First-principles data

Ba4Zr3PbO12 (Im-3m), -1.6% uniaxial strain along [111] | HSE | calculated band gap: 4.0 eV
KLaTi2O6 (C2/m), uniaxially strained by -1% along [010] | PBEsol+DMFT | largest lasting moment of a d shell in the paramagnet: 0.042 μB | largest instantaneous moment of a d shell: 1.203 μB
SnSi7 (P3m1), +2.4% equibiaxial strain in (0001) | LDA | volume: 22 Å³/atom
Sn2Pt2S3Se5 (Pm) | LDA (remark: doubtful: it includes the strain energy of another functional's geometry) | formation energy: -0.4 eV/atom